Calculated properties

At the PBEsol level, a neutral missing lanthanum atom in tetragonal AlGe$_{3}$La$_{2}$Pt$_{4}$ (No. 115) (relative to the pure elements, supercell of 30 atoms) shows an E$_{form}$ of 4.46 eV.
According to HSE06, a neutral oxygen self-interstitial in tetragonal titanium orthosilicate (No. 113) (relative to the pure elements, supercell of 48 atoms) has an E$_{form}$ of 2.69 eV.
According to r2SCAN, a neutral missing zinc atom (site 1 of 2) in monoclinic MgO$_{8}$Si$_{2}$Zn$_{3}$ (No. 5) (relative to the pure elements, supercell of 28 atoms) has an E$_{form}$ of 7.11 eV.
According to PBEsol, neutral interstitial nitrogen in orthorhombic C$_{3}$Nb$_{2}$Zr (No. 71) (relative to the pure elements, supercell of 30 atoms) has an E$_{form}$ of 3.05 eV.
At the HSE06 level, a neutral Zn vacancy in Nb3Zn (Pm-3n) (32-atom cell, Nb-rich) (remark: doubtful: it includes the strain energy of another functional's geometry) shows an E$_{form}$ of 3.34 eV.
According to MACE-MPA-0 (machine-learned potential), a neutral Ir-on-Al antisite in Mg2IrAl3 (P63/mmc) (36-atom cell, from the pure elements) has an E$_{form}$ of -0.93 eV.
According to r2SCAN+D3(BJ), a neutral missing beryllium atom in rhombohedral BeCd$_{3}$S$_{2}$Te$_{2}$ (No. 160) (relative to the pure elements, supercell of 32 atoms) (remark: doubtful: it includes the strain energy of another functional's geometry) has an E$_{form}$ of 2.64 eV.
According to HSE06, a neutral H interstitial in BaCuGa3 (I4mm) (25-atom cell, from the pure elements) (remark: doubtful: it includes the strain energy of another functional's geometry) has an E$_{form}$ of 0.01 eV.
At the r2SCAN level, a neutral O vacancy in Ti6Al2O (Fm-3m) (36-atom cell, from the pure elements) shows an E$_{form}$ of 6.13 eV.
At the HSE06 level, a neutral missing selenium atom (site 2 of 3) in monoclinic Cd$_{2}$SSe (No. 6) (relative to the pure elements, supercell of 24 atoms) (remark: doubtful: it includes the strain energy of another functional's geometry) shows an E$_{form}$ of 2.98 eV.
According to HSE06, a neutral missing niobium atom in trigonal CoNbP (No. 157) (relative to the pure elements, supercell of 27 atoms) (remark: doubtful: it includes the strain energy of another functional's geometry) has an E$_{form}$ of 2.08 eV.
At the SG4 level, a neutral arsenic-on-antimony antisite (next to 4 Ga) in orthorhombic As$_{2}$Ga$_{5}$In$_{2}$Sb$_{5}$ (No. 44) (relative to the pure elements, supercell of 28 atoms) (remark: doubtful: it includes the strain energy of another functional's geometry) shows an E$_{form}$ of -0.14 eV.